1. Cl adatom on clean Au(111), coverage 0.86 per nm²: r2SCAN+rVV10 (remark: this method missed its lab check; the real surface's reconstruction is left out) adsorbate binding energy E_b (more negative = stronger binding) -2.69 eV, energy of adsorption from half an isolated Cl2 molecule -1.38 eV
2. Ir, substitutional Cd dopant: PBEsol (remark: this method missed its lab check) formation energy relative to the unstrained crystal at -1.5% hydrostatic volume strain 132 meV, formation energy relative to the unstrained crystal at +1.5% hydrostatic volume strain -134 meV, formation energy shift under -2% in-plane biaxial strain on (111) 236 meV, formation energy shift under +2% in-plane biaxial strain on (111) -292 meV, ΔE^f (σ ∥ [100], ε = -1%) 35 meV, ΔE^f (σ ∥ [100], ε = +1%) -42 meV
3. amorphous HfO2 with 6.7×10¹⁴ OH/cm², reaction [C6H5S]* + HfCp(NMe2)3 → NMe2* + [C6H5S]Hf(C5H5)(NMe2)2 (HfCp(NMe2)3 = (cyclopentadienyl)tris(dimethylamido)hafnium) at a full inhibitor layer of benzenethiol (bound by PhSH + OH* → C6H5S* + H2O; 4.2 per nm²), 1.19 nm² cell: ωB97M-V//r2SCAN+rVV10 (remark: not checked against measurements; one patch of a glass that a learned potential made) reaction energy to the adsorbed products, relative to the separated reactants -0.77 eV, energy of the separated products relative to the separated reactants 0.14 eV
4. Si(111), with one H on each top Si atom, after replacing 2.6 H per nm² by F, 1.15 nm² cell: r2SCAN+rVV10 average Bader charge on added F atoms coordinated to 1 Si -0.88 e, mean F-Si bond length for added fluorine bonded to 1 Si 1.615 Å